compound; case; functional; remark; result
monoclinic (P21/c) HfO2 with Mg on 3.12% of the cation sites and Mo on 3.12% of the cation sites; stress-free, one quasi-random Hf30MgMoO64 cell; LDA; -; "average low-frequency dielectric constant at constant strain 18.2; lowest eigenvalue of the clamped static dielectric tensor 14.8; intermediate principal value of the clamped static dielectric tensor 18.9; maximum principal static dielectric constant, strain-clamped 21.0"
Ba-substituted perovskite SrTiO3 (4 Ba on Sr sites per 8 formula units); one quasi-random cell, (110) film at -2% biaxial strain, space group Ama2, pseudocubic axes a ≤ b, single domain at 0 K and fixed strain; r2SCAN+rVV10 with PBEsol's Born charges and ε∞; "this method missed its lab check; for one orientation of the dopants; the cell is polar, so this may be a frozen ferroelectric's response; omits the quantum motion that keeps real SrTiO3 non-polar"; "average static dielectric constant 95.2; through-thickness static relative permittivity 72.8; ε_s along a 78.6; static dielectric tensor component ε_bb 78.6; static dielectric constant along c 128"
cell of 16 MgO formula units in the NaCl structure with 1 Cd substituting for Mg; stress-free, space group Im-3m, pseudocubic axes a ≤ b ≤ c, single domain at 0 K and fixed strain; LDA; "the same calculation in r2SCAN+rVV10 missed its lab check; r2SCAN+rVV10 misses the rise in permittivity seen in real (Be,Mg)O films"; "average static dielectric constant 10.5; ε_s along a 10.5; static dielectric tensor component ε_bb 10.5; static dielectric constant along c 10.5"
8-formula-unit perovskite SrZrO3 cell containing 2 H in interstitial positions and 1 vacant Sr site; minimum-energy configuration among those sampled, fully optimized, Pm symmetry, a ≤ b ≤ c in pseudocubic notation, monodomain, clamped-cell response at 0 K; LDA; "the same calculation in r2SCAN+rVV10 missed its lab check; the cell is polar, so this may be a frozen ferroelectric's response"; "average static dielectric constant 30.8; ε_s along a 30.8; static dielectric tensor component ε_bb 32.7; static dielectric constant along c 28.8"
polar Pca2₁ phase of Hf0.5Zr0.5O2 with 6.25 cat.% La and 3.12 cat.% W; zero pressure, one Zr15Hf14La2WO64 SQS; LDA; -; "average low-frequency dielectric constant at constant strain 24.9; static k value along the long a-axis at fixed strain 21.7; clamped static relative permittivity along b 27.6; static relative permittivity ε_r along the polar c-axis at constant strain 25.3"
Ruddlesden-Popper-type Sr4Ti3O10 with barium substituting for 1 of the strontium atoms in 2 formula units; stress-free, space group Amm2, the ideal Ruddlesden-Popper cell's axes a ≤ b, single domain at 0 K and fixed strain; PBEsol; "the same calculation in r2SCAN+rVV10 missed its lab check; a very soft mode makes the permittivity uncertain along one axis; functionals disagree over twofold along one direction"; "average static dielectric constant 1040; ε_s along a 1550; static dielectric tensor component ε_bb 1550; static dielectric constant along c 41.3"
(Sc, F) co-substituted perovskite BaZrO3 (1 Sc on Zr sites and 1 F on O sites per 8 formula units); minimum-energy configuration among those sampled, fully optimized, Pm symmetry, a ≤ b ≤ c in pseudocubic notation, monodomain, clamped-cell response at 0 K; PBEsol; "the same calculation in r2SCAN+rVV10 missed its lab check; the cell is polar, so this may be a frozen ferroelectric's response; its symmetry isn't settled"; "average static dielectric constant 49.0; ε_s along a 48.3; static dielectric tensor component ε_bb 53.5; static dielectric constant along c 45.3"
Gd-doped tetragonal (P42/nmc) Hf0.75Zr0.25O2 with Gd on 12.5% of cation sites and compensating vacancies on 3.12% of O sites; zero pressure, one Hf21Zr7Gd4O62 SQS; r2SCAN+rVV10; "this method missed its lab check; the cell is held, and may deform if free; linear only in small fields; nearer to cubic than to tetragonal"; "average low-frequency dielectric constant at constant strain 33.9; lowest eigenvalue of the clamped static dielectric tensor 29.6; intermediate principal value of the clamped static dielectric tensor 32.0; maximum principal static dielectric constant, strain-clamped 40.1"
P42/nmc HfO2 containing 12.5 cation% Y, 6.25 cation% Ge and compensating vacancies on 3.12% of O sites; zero pressure, one Hf26Y4Ge2O62 SQS; PBEsol; "the same calculation in r2SCAN+rVV10 missed its lab check; the tetragonal cell is distorted, and is tetragonal only on average"; "average low-frequency dielectric constant at constant strain 33.0; lowest eigenvalue of the clamped static dielectric tensor 27.9; intermediate principal value of the clamped static dielectric tensor 34.5; maximum principal static dielectric constant, strain-clamped 36.7"
Mg-doped t-HfO2 (P42/nmc) with 3.12% cation substitution, 1.56% charge-compensating and 1.56% uncompensated O vacancies per O site; zero pressure, one Hf31MgO62 SQS; r²SCAN; "the same calculation in r2SCAN+rVV10 missed its lab check; the tetragonal cell is distorted, and is tetragonal only on average; the cell is held, and may deform if free; linear only in small fields; functionals disagree widely; the atoms moved further after the cell was relaxed, which leaves some stress"; "average low-frequency dielectric constant at constant strain 30.0; lowest eigenvalue of the clamped static dielectric tensor 19.5; intermediate principal value of the clamped static dielectric tensor 31.1; maximum principal static dielectric constant, strain-clamped 39.4"
cell of 16 MgO formula units in the NaCl structure with 4 Be substituting for Mg; one quasi-random cell, (001) film clamped to the lattice of NbN, space group P1, pseudocubic axes a ≤ b, single domain at 0 K and fixed strain; LDA; "the same calculation in r2SCAN+rVV10 missed its lab check; the rock-salt cell is far from its ideal form; the film keeps a shear from its dopants' order; r2SCAN+rVV10 misses the rise in permittivity seen in real (Be,Mg)O films"; "average static dielectric constant 12.1; through-thickness static relative permittivity 7.87; ε_s along a 8.96; static dielectric constant along c 7.87"
BaZrO3 (perovskite, 8 f.u.) with 1 Al-for-Zr and 1 Ta-for-Zr substitutions; lowest arrangement found, stress-free, space group Pm-3m, pseudocubic axes a ≤ b ≤ c, single domain at 0 K and fixed strain; PBEsol; "the same calculation in r2SCAN+rVV10 missed its lab check; its symmetry isn't settled"; "average static dielectric constant 64.1; ε_s along a 64.1; static dielectric tensor component ε_bb 64.1; static dielectric constant along c 64.1"